Calculated properties

At the r2SCAN level, a rhenium dopant on a molybdenum site in trimolybdenum silicide [Pm-3n] (remark: not checked against measurements) shows a solution energy (against bulk Re and bulk Mo) of 0.42 eV.
According to PBEsol on r²SCAN geometries, W on Ta's site in TaB2 [P6/mmm] (remark: not checked against measurements) has a solution energy (against bulk W and bulk Ta) of 1.85 eV.
According to r2SCAN, V on Ti's site in Ti2N [P42/mnm] (remark: not checked against measurements) has a solution energy (against bulk V and bulk Ti) of 0.69 eV.
At the r2SCAN level, Ga on V's site in VN [P-6m2] (remark: not checked against measurements) shows a solution energy (against bulk Ga and bulk V) of 4.87 eV.
At the r²SCAN+rVV10 level, one CO2 molecule in borosilicate glass with four B to 15 Si (modelled as Si30B8O72) (at one cell's lowest site, centred 2.67 Å from the nearest atom of the undisturbed glass, closest contact O to B 2.75 Å) (remark: not checked against measurements; the glass is a bond-switching model; a lower site may be missing) shows a solution energy (from the free gas, negative if bound) of -0.49 eV and a zero-point correction to the solution energy of 0.03 eV.
According to RPBE on r²SCAN geometries, a zirconium dopant on a tantalum site in tantalum hemicarbide [P-3m1] (rich limits from the elemental reference phases or the onset of spontaneous vacancy formation, neglecting secondary compound phases) (remark: not checked against measurements) has a solution energy (Ta-rich, Zr from bulk Zr) of 0.21 eV and a solution energy (C-rich, Zr from bulk Zr) of -0.78 eV.
At the r2SCAN level, a hafnium dopant on a niobium site in niobium disilicide [P6222] (rich limits from the elemental reference phases or the onset of spontaneous vacancy formation, neglecting secondary compound phases) (remark: not checked against measurements) shows a solution energy (Nb-rich, Hf from bulk Hf) of 0.21 eV and a solution energy (Si-rich, Hf from bulk Hf) of -1.39 eV.
At the r2SCAN level, a vanadium dopant on a rhodium site in rhodium silicide [Pnma] (remark: not checked against measurements) shows a solution energy (against bulk V and bulk Rh) of 1.35 eV.
At the r2SCAN level, a germanium dopant on a silicon site in titanium monosilicide [Pnma] (remark: not checked against measurements) shows a solution energy (against bulk Ge and bulk Si) of 0.40 eV.
According to PBEsol on r²SCAN geometries, an extra W atom in hydrogenated amorphous carbon (a-C:H) with 36% H (charge +1, Fermi level at mid-gap, mean over cells' lowest sites) (remark: not checked against measurements; the glass is a bond-switching model; the glass settled further in some cells) has a solution energy (against bulk W) of 3.95 eV and a solution energy (against a free W atom) of -5.19 eV.
According to DD-PBE0 on r²SCAN geometries, an extra Rh atom in amorphous Sc2O3 (charge +2, Fermi level at mid-gap, mean over cells' lowest sites) (remark: not checked against measurements; a learned potential made the glass) has a solution energy (against a free Rh atom) of -2.71 eV.
At the PBEsol on rescaled r²SCAN geometries level, O trapped at a vacancy of N in Ti2CN [I41/amd] (O next to 6 Ti, including the vacancy's formation, O taken from O2 gas, removed N referred to the pure element) (remark: not checked against measurements) shows a solution energy (without zero-point energy) of -1.83 eV and a solution energy (with zero-point energy from r2SCAN) of -1.81 eV.
According to RPBE on rescaled r²SCAN geometries, interstitial F in Mo2C [Pbcn] (most stable site, F taken from HF with release of H2) (remark: not checked against measurements) has a solution energy (without zero-point energy) of 3.81 eV and a solution energy (with zero-point energy from r2SCAN) of 3.76 eV.
According to RPBE on r²SCAN geometries, Ta on V's site in V2AlC [P63/mmc] (remark: not checked against measurements) has a solution energy (against bulk Ta and bulk V) of 0.21 eV.
At the rev-vdW-DF2 on r²SCAN+rVV10 geometries level, one Xe atom in amorphous GeS2 (at one cell's lowest site, centred 2.87 Å from the nearest atom of the undisturbed glass, closest contact Xe to S 3.55 Å) (remark: not checked against measurements; a learned potential made the glass) shows a solution energy (from the free gas, negative if bound) of 0.02 eV.
According to r2SCAN, a substitutional cadmium atom in hafnium [P63/mmc] (remark: not checked against measurements) has a solution energy (against bulk Cd) of 0.12 eV.
According to PBEsol on r²SCAN geometries, palladium at an interstitial site in tungsten carbide [P-6m2] (remark: not checked against measurements) has a solution energy (against bulk Pd) of 11.22 eV.
At the DD-PBE0 on r²SCAN geometries level, interstitial Mo in amorphous Y2O3 (charge +5, Fermi level at the gap centre, ⟨lowest-energy site⟩ averaged over the simulation cells) (remark: not checked against measurements; a learned potential made the glass; the glass settled further in some cells) shows a solution energy (against a free Mo atom) of -4.79 eV.
According to PBEsol on rescaled r²SCAN geometries, chlorine at an interstitial site in elemental silver [Fm-3m] (preferred site, Cl with 6 Ag nearest neighbors, HCl as Cl source and H2 as by-product) (remark: not checked against measurements) has a solution energy (without zero-point energy) of 3.31 eV and a solution energy (with zero-point energy from r2SCAN) of 3.30 eV.
At the RPBE on r²SCAN geometries level, an iridium dopant on a silicon site in pentatitanium trisilicide [P63/mcm] (remark: not checked against measurements) shows a solution energy (against bulk Ir and bulk Si) of 0.74 eV.
At the r2SCAN level, an extra Ir atom in hydrogenated amorphous silicon, with 10% H (charge 0, mean over cells' lowest sites) (remark: not checked against measurements; a learned potential made the glass; an electronic state is unsure; the glass settled further in some cells) shows a solution energy (against bulk Ir) of -1.18 eV and a solution energy (against a free Ir atom) of -8.28 eV.
At the RPBE on r²SCAN geometries level, Cd on Au's site in AuAl2 [Fm-3m] (rich limits set by the pure elements or spontaneous vacancies, ignoring other compounds) (remark: not checked against measurements) shows a solution energy (Au-rich, Cd from bulk Cd) of 2.22 eV and a solution energy (Al-rich, Cd from bulk Cd) of 0.96 eV.
According to PBEsol on r²SCAN geometries, interstitial Ti in amorphous Ga2O3 (charge +4, Fermi level at the gap centre, ⟨lowest-energy site⟩ averaged over the simulation cells) (remark: not checked against measurements; a learned potential made the glass) has a solution energy (against bulk Ti) of -6.75 eV and a solution energy (against a free Ti atom) of -12.57 eV.
According to r²SCAN+rVV10 on rescaled r²SCAN geometries, the bound He–vacancy pair, with the vacancy on the N site, in tantalum mononitride [P-62m] (He adjacent to 3 Ta and 1 N, E_f(vacancy) included, reference states: He gas for the solute, pure N for the removed atom) (remark: not checked against measurements) has a solution energy (without zero-point energy) of 7.72 eV and a solution energy (with zero-point energy from r2SCAN) of 7.84 eV.
At the r2SCAN level, a zinc dopant on a hafnium site in hafnium monocarbide [Fm-3m] (remark: not checked against measurements) shows a solution energy (against bulk Zn and bulk Hf) of 6.66 eV.
At the PBEsol on r²SCAN geometries level, Ge on Nb's site in NbC [Fm-3m] (remark: not checked against measurements; the ideal crystal is unstable in this method) shows a solution energy (against bulk Ge and bulk Nb) of 4.48 eV.
At the PBEsol on r²SCAN geometries level, rhodium at an interstitial site in niobium diboride [P6/mmm] (remark: not checked against measurements; it pushes an atom of B off its site) shows a solution energy (against bulk Rh) of 6.15 eV.
According to PBEsol on r²SCAN geometries, a gallium dopant on a tantalum site in Ta4N5 [I4/m] (rich limits from the elemental reference phases or the onset of spontaneous vacancy formation, neglecting secondary compound phases) (remark: not checked against measurements) has a solution energy (Ta-rich, Ga from bulk Ga) of 3.35 eV and a solution energy (N-rich, Ga from bulk Ga) of 0.52 eV.
At the PBEsol on r²SCAN geometries level, a gold dopant on a nitrogen site in molybdenum mononitride [Pnma] (rich limits from the elemental reference phases or the onset of spontaneous vacancy formation, neglecting secondary compound phases) (remark: not checked against measurements; the perfect host can distort, which makes this less sure) shows a solution energy (Mo-rich, Au from bulk Au) of 5.96 eV and a solution energy (N-rich, Au from bulk Au) of 7.03 eV.
According to PBEsol on r²SCAN geometries, an extra La atom in porous organosilicate glass (SiCOH) with two methyl groups to three Si (charge +2, Fermi level at mid-gap, mean over cells' lowest sites) (remark: not checked against measurements; the glass is a bond-switching model) has a solution energy (against bulk La) of 1.10 eV and a solution energy (against a free La atom) of -3.64 eV.
At the r2SCAN level, boron at an interstitial site in Nb4N3 [I4/mmm] (preferred site, B with 6 Nb nearest neighbors, B2H6 as B source and H2 as by-product) (remark: not checked against measurements) shows a solution energy (without zero-point energy) of -0.60 eV and a solution energy (with zero-point energy) of -0.92 eV.
According to r2SCAN, a potassium dopant on a tantalum site in tantalum disilicide [P6222] (remark: not checked against measurements) has a solution energy (against bulk K and bulk Ta) of 7.17 eV.